First-principles data

With r2SCAN on r2SCAN+rVV10 geometries, we obtain for an F atom (bonded to Si, and to Zr of the surface; one of 2 alike) of intact adsorbed SiF4 on hydroxylated monoclinic ZrO2(-111) surface (4.5 bridging OH/nm²) (at a coverage of 0.75/nm²) (remark: a bond of the surface opens) a Bader charge of F (ground state) of -0.85 e, a Bader charge of F (with the core hole, counting its charge) of -0.05 e, an adsorbate's gain of Bader electrons with the core hole (which overstates the charge transfer) of 0.17 and a range of the initial-state F 1s shifts over the like atoms (highest less lowest) of 0.34 eV. With HSE06, we obtain for a defect pair of the C vacancy and F replacing C (V_C–F_C) in 4H-silicon carbide (kk configuration on C sites, total magnetic moment 1 μ_B for q = 0 and 0 μ_B for q = -1) a transition level above valence band (0/-1) of 2.20 eV and a transition level below conduction band (0/-1) of 0.94 eV. Calculations on the aqueous cleavage of the Si-O bond of SiH(OSiH3)2-OSiH3 (a cluster model of hydrogen silsesquioxane) by HF2⁻ (3 further explicit waters, etchant at 1 mol/L, associative path) with LC-ωPBE-D3(BJ)/SMD//B3LYP-D4 (remark: this method missed its lab check) yield a Gibbs energy of the reactant complex relative to the separated reactants (25 °C) of 44.2 kJ/mol, a Gibbs energy of the first intermediate relative to the separated reactants (adduct, 25 °C) of 46.3 kJ/mol, a Gibbs energy of the second transition state relative to the separated reactants (2 H transfers, 25 °C) of 55.4 kJ/mol, a Gibbs energy of the second intermediate relative to the separated reactants (adduct, 25 °C) of 44.9 kJ/mol, a Gibbs energy of the third intermediate relative to the separated reactants (adduct, 25 °C) of 50.0 kJ/mol and a Gibbs energy of the third transition state relative to the separated reactants (Si-O breaks, 25 °C) of 54.1 kJ/mol. Calculations on the aqueous cleavage of the Si-N bond of Si(NH2)3-NH2 (a cluster model of silicon nitride) by HF (4 further explicit waters, etchant at 1 mol/L, associative path) with LC-ωPBE-D3(BJ)/SMD//B3LYP-D4 (remark: this method missed its lab check; the change with temperature is unreliable; ωB97M-V's Si-N barriers are far below those from measured etch rates) yield a log10 of the Eyring rate per bond in s⁻¹ (80 °C, 1 mol/L of etchant) of 9.3. Calculations on a C atom (bonded to O and Mo; C-O 1.21 Å, C-Mo 1.95 Å; one of 2 alike) of intact adsorbed Mo(CO)6 on bare AlN(10-10) (coverage 1.08 per nm²) with r2SCAN+rVV10 (remark: a bond of the surface opens) yield a height above the adsorbate-free surface's top heavy atom of 2.5 Å. Calculations on the protonolysis reaction W(OH)2Br3(g) + H2O(g) → W(OH)3Br2(g) + HBr(g) with ωB97X-D3(BJ) yield a reaction entropy at 298 K and 1 bar of -3.9 J/(mol K) and a zero-point contribution to the reaction enthalpy of -6.1 kJ/mol. With LAK on r2SCAN geometries, we obtain for a Ga atom (bonded to 4 O; 3.43 Å from the defect) at an O vacancy (charge +2; the missing O was bonded to 2 In and 1 Ga; nearest metals Ga at 2.0 Å, In at 2.5 Å, In at 3.0 Å, In at 3.2 Å and Ga at 3.4 Å) in amorphous indium gallium oxide with an atomic In:Ga ratio of 3:1 (remark: such values missed their lab check; a learned potential made the glass; includes a lasting rearrangement of the glass) a quadrupole coupling C_Q of ⁷¹Ga of 19.8 MHz. Calculations on a Cl atom (bonded to In, and to Hf of the surface) of intact adsorbed InCl3 on amorphous HfO2 surface at a coverage of 6.7 OH per nm² (at a coverage of 0.84/nm²) with r2SCAN ΔSCF on r2SCAN+rVV10 geometries (remark: not checked against measurements; one small patch, and a learned potential made the glass) yield a core-level Cl 2p3/2 binding-energy shift (relative to Cl bonded to In in gaseous InCl3) of -2.65 eV, an initial-state part of the Cl 2p3/2 shift (relative to Cl bonded to In in gaseous InCl3) of -1.47 eV and a final-state (screening) part of the Cl 2p3/2 shift (relative to Cl bonded to In in gaseous InCl3) of -1.18 eV. With transition-state theory on HSE06-D3(BJ)//r2SCAN+rVV10, we obtain for the reaction Ge-H* + AlCl3 → Ge-AlCl2* + HCl (ligand exchange on a hydrogen-ended surface) on Ge(100)-2×1 with both atoms of every dimer capped by a single H (A = 1.28 nm² per surface cell) (remark: not checked against measurements; a higher saddle may lie on the way; other bonds change too; the products lie above the transition state) a log10 of the rate constant of crossing the barrier in s⁻¹ (from the adsorbed state, 400 °C) of 3.5. With r2SCAN, we obtain for a defect pair of interstitial H and Li replacing Ga (H_i–Li_Ga) in monoclinic gallium(III) oxide (charge 0, at a 4-fold site of Ga, C1 symmetry, local vibrational mode: the highest of 2, mainly a stretch of O-H) (remark: a nearby empty level may soften the modes too much) an isotope shift of the harmonic wavenumber (D in place of the defect's H) of -997.3 cm-1, a harmonic H/D wavenumber ratio (D in place of the defect's H) of 1.374 and an isotope shift of the harmonic wavenumber (¹⁸O in place of ¹⁶O at an O 0.97 Å from the defect's H) of -11.7 cm-1. Calculations on a Ga atom (bonded to 5 O; to 4 O without the defect; 3.50 Å from the defect) at an O vacancy (charge 0; the missing O was bonded to 1 In, 1 Ga and 1 Zn; nearest metals Ga at 1.6 Å, In at 1.6 Å, Zn at 2.0 Å, In at 3.3 Å and Zn at 3.4 Å) in amorphous In-Ga-Zn oxide (In:Ga:Zn = 2:1:2) with HSE06 on r2SCAN geometries (remark: such values missed their lab check; a learned potential made the glass) yield a quadrupole coupling C_Q of ⁷¹Ga of -10.5 MHz. Calculations on the reaction GaH* + 2 F* → Ga vacancy + GaHF2(g) at a top Ga atom (originally bonded to 5 F) on GaF3(01-12), fivefold site (surface area of 2.01 nm² per cell) with r2SCAN+rVV10 (remark: not checked against measurements; a state may be metastable) yield a desorption energy of the etch product of 3.69 eV. With HSE06, we obtain for a defect pair of Sn at a substitutional site and Be at a substitutional site (Sn_C–Be_C) in cubic diamond (carbon) (charge +1, spin 1/2, about Cs symmetry, nucleus: Sn with 6 C at 1.97 to 2.28 Å and 1 Be at 2.08 Å, part of the defect, 2.0 Å from the atom with the most spin) a net spin on the atom (in its Voronoi cell) of 0.019 electrons, a net s spin on the atom (in its PAW sphere) of -0.016 electrons, a net p spin on the atom (in its PAW sphere) of 0.016 electrons, a net d spin on the atom (in its PAW sphere) of 0.072 electrons and a net f spin on the atom (in its PAW sphere) of 0.006 electrons. With TASK on r2SCAN+rVV10 geometries, we obtain for a shorted capacitor of wurtzite Al0.67Sc0.33N (0001) between Ti-ended TiN(111) electrodes (8 cation planes thick, ordered alloy with zigzag chains of the rarer cation, rock-salt TiN strained to fit the film, abrupt single-domain model, with Pt in place of the metal of the electrode's first plane at its top interface, polarized away from the top interface) (remark: not checked against measurements; the electrode is strained by up to 5.6%; an electrode reconstructed) an out-of-plane electric field in the film (negative if it opposes the polarization) of -0.1 MV/cm. With r2SCAN, we obtain for a Ga atom (bonded to 4 O; 3.84 Å from the defect) at an O vacancy holding two H (charge +2; as one H on metal and a hydroxyl; the missing O was bonded to 2 Ga; nearest metals Ga at 1.8 Å, Ga at 2.0 Å, Ga at 2.7 Å, In at 3.3 Å and In at 3.5 Å) in amorphous indium gallium oxide with an atomic In:Ga ratio of 1:2 (remark: such values missed their lab check; a learned potential made the glass) a quadrupole coupling C_Q of ⁷¹Ga of 19.7 MHz and a field-gradient asymmetry η of 0.36. With rev-vdW-DF2, we obtain for CH3OH adsorbed on CH2CHCHCH2-precovered Ru(0001) with 2.0 CH2CHCHCH2 per nm² (in-plane cell area 1.02 nm²) a net Bader charge on the adsorbate of -0.05 e, a work function change on adsorption of -0.28 eV and a highest harmonic wavenumber of the adsorbate of 3214 cm-1.